Simulation summary

clean Au(111), ordered monolayer of the sulfonic acid C18H38O3S (R-SO3H → RSO3* + ½ H2, R = octadecyl), 4.58 molecules/nm², 1 per cell | optB88-vdW on rev-vdW-DF2 geometries (remark: not checked against measurements; without the herringbone reconstruction) | reaction energy per molecule relative to the uncoated surface and gas-phase molecules (negative = favorable): -2.34 eV
uncoated rutile-phase TiO$_{2}$(110), ordered monolayer of the sulfonic acid C8H18O3S (R-SO3H → RSO3* + H*, R = octyl, H* on a surface anion), 5.23 molecules/nm², 2 per cell | BEEF-vdW on rev-vdW-DF2 geometries (remark: not checked against measurements; sensitive to the slab's thickness; not every molecule is bonded to the surface; protons moved, so the layer isn't quite the equation's product) | reaction energy per molecule relative to the uncoated surface and gas-phase molecules (negative = favorable): -1.59 eV
bare tetragonal SrTiO3(001), SrO-ended, ordered monolayer of the sulfonic acid C4H10O3S (R-SO3H → RSO3* + H*, R = butyl, H* on a surface anion), 3.3 molecules/nm², 1 per cell | optB88-vdW on rev-vdW-DF2 geometries (remark: not checked against measurements) | reaction energy per molecule relative to the uncoated surface and gas-phase molecules (negative = favorable): -3.45 eV
clean Ir(111), ordered monolayer of the carboxylic acid C12H25NO2 (R-COOH → RCOO* + ½ H2, R = 11-aminoundecyl), 4.49 molecules/nm², 2 per cell | rev-vdW-DF2 (remark: not checked against measurements; a thicker slab probably binds a little more strongly) | reaction energy per molecule relative to the uncoated surface and gas-phase molecules (negative = favorable): -1.71 eV | area-normalized reaction energy with respect to the uncoated substrate and the vapor (negative values favorable): -7.7 eV/nm²
hydroxyl-terminated α-Al$_{2}$O$_{3}$(0001) (bridging OH, 15.3 nm⁻²), ordered monolayer of the aminosilane C15H35NOSi (O-H* + R-SiMe2(NMe2) → O-SiMe2R* + HNMe2, R = 11-hydroxyundecyl), 3.41 molecules/nm², 2 per cell | BEEF-vdW on rev-vdW-DF2 geometries (remark: not checked against measurements) | reaction energy per molecule relative to the uncoated surface and gas-phase molecules (negative = favorable): 0.56 eV
adsorbate-free NiAl(110), ordered monolayer of the phosphonic acid C12H27O3P (R-PO(OH)2 → RPO3* + H2, R = dodecyl), 3.46 molecules/nm², 2 per cell | BEEF-vdW on rev-vdW-DF2 geometries (remark: not checked against measurements; the molecules pull a cation off the surface, and may etch it) | reaction energy per molecule relative to the uncoated surface and gas-phase molecules (negative = favorable): -3.20 eV
clean Rh(111), ordered monolayer of the phosphonic acid C12H11O3P (R-PO(OH)2 → RPO3H* + ½ H2, R = biphenyl-4-yl), 3.22 molecules/nm², 1 per cell | BEEF-vdW on rev-vdW-DF2 geometries (remark: not checked against measurements) | reaction energy per molecule relative to the uncoated surface and gas-phase molecules (negative = favorable): -1.56 eV | work function of the bare surface: 5.37 eV
pristine m-ZrO$_{2}$(001), ordered monolayer of the phosphonic acid C6H7O3P (R-PO(OH)2 → RPO3H* + H*, R = phenyl, H* on a surface anion), 3.73 molecules/nm², 1 per cell | BEEF-vdW on rev-vdW-DF2 geometries (remark: not checked against measurements; the surface may rebuild to a lower form; includes a rearrangement of the surface) | reaction energy per molecule relative to the uncoated surface and gas-phase molecules (negative = favorable): -2.56 eV
clean Co(0001), ordered monolayer of the carboxylic acid C8H8O2 (R-COOH → RCOO* + ½ H2, R = benzyl), 3.17 molecules/nm², 1 per cell | BEEF-vdW on rev-vdW-DF2 geometries (remark: not checked against measurements) | reaction energy per molecule relative to the uncoated surface and gas-phase molecules (negative = favorable): -0.98 eV | work function of the bare surface: 5.14 eV
clean Ru(0001), ordered monolayer of the thiol C18H38S (R-SH → RS* + ½ H2, R = octadecyl), 4.54 molecules/nm², 2 per cell | rev-vdW-DF2 (remark: not checked against measurements) | reaction energy per molecule relative to the uncoated surface and gas-phase molecules (negative = favorable): -3.65 eV | area-normalized reaction energy with respect to the uncoated substrate and the vapor (negative values favorable): -16.6 eV/nm² | work function of the bare surface: 5.37 eV
uncoated hexagonal La$_{2}$O$_{3}$ (0001), ordered monolayer of the thiol C10H5F17S (R-SH → RS* + H*, R = 1H,1H,2H,2H-perfluorodecyl, H* on a surface anion), 3.74 molecules/nm², 2 per cell | r2SCAN+rVV10 on rev-vdW-DF2 geometries (remark: not checked against measurements; includes a rearrangement of the surface) | reaction energy per molecule relative to the uncoated surface and gas-phase molecules (negative = favorable): -2.34 eV
clean Al(111), ordered monolayer of the thiol C7H8S (R-SH → RS* + ½ H2, R = benzyl), 4.15 molecules/nm², 2 per cell | optB88-vdW on rev-vdW-DF2 geometries (remark: not checked against measurements; a thicker slab binds a little more weakly) | reaction energy per molecule relative to the uncoated surface and gas-phase molecules (negative = favorable): -1.74 eV